gaseous W(CO)5(PMe3), name: pentacarbonyl(trimethylphosphine)tungsten by ωB97X-D3(BJ) → largest C-W-P angle 178 degrees